First-principles data

Calculations on a (11-20)-oriented surface of ZrScN2 [R-3m] (8.0 Å slab) with WC yield a work function of 2.00 eV.
Calculations on a (001)-oriented surface of RhLaGe2 [Cmcm] (6.5 Å slab) with r2SCAN+D3(BJ)-ATM yield a work function of 3.89 eV.
Calculations on a (100)-oriented surface of Ag8Au3 [C2/m] (8.7 Å slab) with HSE yield a work function of 4.14 eV.
With r²SCAN, we obtain for a (110)-oriented surface of L21 GaFe2Ti (6.1 Å slab) a work function of 4.43 eV.
Calculations on a (101)-oriented surface of Ni3Pt5Fe2 [P4/mmm] (10.6 Å slab) with GGA-PBEsol yield a work function of 5.01 eV.
Calculations on a (110)-oriented surface of Bi2Pt2HfMg [I-42d] (6.8 Å slab) with r²SCAN yield a work function of 4.24 eV.
Calculations on a (100)-oriented surface of Ni4Pt5 [C2/m] (8.0 Å slab) with vdW-DF yield a work function of 4.49 eV.
With rMS-RPBEl, we obtain for a (11-20)-oriented surface of CrNaSe2 [R3m] (5.6 Å slab) a work function of 4.15 eV.